| crystal | system | method | remark | result |
|---|---|---|---|---|
| S-decorated O vacancy near the interface of amorphous SiO2 on amorphous InGaZnO4 | distance from interface 1 into the amorphous InGaZnO4: 3.3 Å | TASK | one site in one model; a metastable level in HSE06; the passivant doesn't stay bonded at the defect; includes a wider rearrangement of the stack; an unsure charge correction; the same calculation in HSE06 missed its lab check | E_t − E_v (+5/+4), a-InGaZnO4 1.11 eV |
| N on O's site near the interface of amorphous Al2O3 on amorphous InGaZnO4 | 2.6 Å into the amorphous Al2O3 from interface 2, at a site bonded to 2 Al | TASK | one site in one model; one charge is only metastable; the glass itself may hold the carrier; not converged with the cell's size; its depth differs with its charge; the same calculation in HSE06 missed its lab check | E_t − E_v (+3/+2), a-InGaZnO4 -0.35 eV |